Simulation summary

## YAgSeS in P3m1, No. 156
CHGNet 0.3.0 (machine-learned potential) results
V/N: 25 Å^3/atom

## B3 BeTe, +0.5% biaxial strain in the (111) plane
PET-OMAD-S+D3(BJ) (machine-learned potential) results
V/N: 21 Å^3/atom

## LiInTe2 in P-3m1, -0.75% uniaxial strain along [11-20]
PET-OMat-S (machine-learned potential) results
V/N: 28 Å^3/atom

## Cu2VTeS3 in Cm, No. 8, +0.75% biaxial strain in the (001) plane
HSE06+D3(BJ) results
V/N: 20 Å^3/atom